Calculated properties

Compound; Space group; Theory; net magnetization [μB per atom]
CoCu; R-3m; PBEsol; 0.8